Computed values

1. Ni9FeSn2 (Immm): DFT (LDA) (remark: doubtful: it includes the strain energy of another functional's geometry) energy of mixing from Ni3Sn and Ni3Fe in the I4/mmm structure 25.33 meV/atom